(V_O + S) near the interface of amorphous SiO2 with overlying orthorhombic Hf0.5Zr0.5O2(100), depth into orthorhombic Hf0.5Zr0.5O2 from interface 1: 0.3 Å by HISS (remark: one site in one model; the passivant doesn't stay bonded at the defect; the defect moves or rebonds away from this site; includes a wider rearrangement of the stack; its depth differs with its charge; the same calculation in HSE06 missed its lab check) => E_t − E_V (+5/+4, o-Hf0.5Zr0.5O2) 2.32 eV
O interstitial near the o-Hf0.5Zr0.5O2(100)/a-Al2O3 interface, 0.6 Å into the orthorhombic Hf0.5Zr0.5O2 from interface 1, bonded to 1 Hf + 1 O + 1 Zr at charge 0, bonded to 2 Al + 1 Hf + 1 Zr at charge -2 by TASK (remark: one site in one model; the defect moves or rebonds away from this site; its depth differs with its charge; the same calculation in HSE06 missed its lab check) => E_t − E_V (0/-2, o-Hf0.5Zr0.5O2) 1.58 eV